Simulation summary

La₂Pt₄AgZn₃ (P-4m2, No. 115)
functional: DFT-r2SCAN
density of states at the Fermi energy: 0.43 per eV per atom

Ba₈RhPd₂In (P2/m, No. 10)
functional: DFT-r2SCAN
density of states at the Fermi energy: 0.56 per eV per atom

SrIn2As (Amm2)
functional: r2SCAN+rVV10
density of states at the Fermi energy: 0.32 per eV per atom

La4NiSn (P21/m)
functional: DFT-r2SCAN
density of states at the Fermi energy: 0.68 per eV per atom

Cu3O2(AsF6) (C2/m)
functional: r2SCAN+U+rVV10
density of states at the Fermi energy: 0.051 per eV per atom

La₃Pd₂CuAl₃ (P-62m, No. 189)
functional: DFT-r2SCAN
density of states at the Fermi energy: 0.54 per eV per atom

CsRh₂O₄ (Pmmn, No. 59)
functional: DFT-r2SCAN
density of states at the Fermi energy: 0.55 per eV per atom

Pt3CuAu2 (P-3m1)
functional: DFT-r2SCAN
density of states at the Fermi energy: 0.46 per eV per atom

RuIrPd (P3m1, No. 156)
functional: DFT-r2SCAN
density of states at the Fermi energy: 1.04 per eV per atom

ordered Hf₀.₇₅Ti₀.₂₅Cr₂ (P3m1, No. 156)
functional: DFT-r2SCAN
density of states at the Fermi energy: 0.55 per eV per atom

V5TcSi2 (P-4m2)
functional: DFT-r2SCAN
density of states at the Fermi energy: 0.45 per eV per atom

FeCo₇ (Immm, No. 71)
functional: DFT-r2SCAN
density of states at the Fermi energy: 0.83 per eV per atom

CaLaIrCu (Amm2, No. 38)
functional: DFT-r2SCAN
density of states at the Fermi energy: 0.52 per eV per atom

Sr₂Rh₅InB₂ (P4/mbm, No. 127)
functional: DFT-r2SCAN
density of states at the Fermi energy: 0.36 per eV per atom

Ba2Au2Sb (C2/m)
functional: r2SCAN+rVV10
density of states at the Fermi energy: 0.39 per eV per atom

Ta₃RuAl₂C (Fd-3m, No. 227)
functional: DFT-r2SCAN
density of states at the Fermi energy: 0.29 per eV per atom

LaPd₉Sn₂ (P4/mmm, No. 123)
functional: DFT-r2SCAN
density of states at the Fermi energy: 0.19 per eV per atom

La₂Ir₃Al₉ (C2/c, No. 15)
functional: DFT-r2SCAN
density of states at the Fermi energy: 0.35 per eV per atom

InZr₄S₈ (F-43m, No. 216)
functional: DFT-r2SCAN
density of states at the Fermi energy: 0.29 per eV per atom

Gd₂Ru₂Ir₃B₄ (Fmmm, No. 69)
functional: DFT-r2SCAN
density of states at the Fermi energy: 0.47 per eV per atom

MnPt₂Te₆ (C2/m, No. 12)
functional: r2SCAN+rVV10
density of states at the Fermi energy: 0.28 per eV per atom

CrNi₅ (Cmmm, No. 65)
functional: DFT-r2SCAN
density of states at the Fermi energy: 1.00 per eV per atom

NiRh9Pt2 (P4/mmm)
functional: DFT-r2SCAN
density of states at the Fermi energy: 1.22 per eV per atom

Ba2TaO4 (I4/mmm)
functional: DFT-r2SCAN
density of states at the Fermi energy: 0.29 per eV per atom